Computed values

An O atom (bonded to 2 In, 1 Ga and 1 Zn; 2.85 Å from the defect) at an O vacancy holding two H (charge +2; as one H on metal and a hydroxyl; the missing O was bonded to 2 In, 1 Ga and 1 Zn; nearest metals Zn at 2.0 Å, Ga at 2.1 Å, In at 2.6 Å, In at 2.7 Å and Ga at 3.3 Å) in low-density a-InGaZnO₄ model with ρ = 4.75 g·cm⁻³ was studied in r²SCAN (remark: not checked against measurements; a learned potential made the glass; without the cell's charged background, about 0.2 eV higher per unit of positive charge; with the core hole its sign may differ), where its initial-state O 1s binding-energy shift (relative to its element's mean in the defect-free film) equals 0.20 eV and its initial-state O 1s binding-energy shift (relative to the same atom without the defect) equals 0.24 eV.